DFT-PBEsol run on Ag2CuGaF6 (C2/m) (remark: doubtful) finished: static dielectric constant = 8
DFT-PBEsol run on tetragonal ordered Ba0.5Sr0.5TiN2 (I-4) finished: static dielectric constant = 20